Zr₆TiBi₂ (P31m, no. 157) by r²SCAN => density of states within about 0.4 eV of the Fermi energy 0.753 states/eV per atom
Nb₂VSi₂ (P4/mbm, no. 127) by optB88-vdW => density of states within about 0.4 eV of the Fermi energy 0.676 states/eV per atom
RhCoNi₄Al₆ (Pmm2, no. 25), neutral Co antisite on the Al site (next to 6 Al, 2 Co, 4 Ni and 2 Rh), 24-atom supercell by r2SCAN+rVV10 => density of states within about 0.4 eV of the Fermi energy 0.457 states/eV per atom, spin polarization near the Fermi level -12.88 %, largest local magnetic moment (spin contribution) 1.866 μ_B
Pd₃NiSe₆ (R3, no. 146), neutral Pd vacancy defect (site 1 of 3), 30-atom supercell by r²SCAN => density of states within about 0.4 eV of the Fermi energy 0.535 states/eV per atom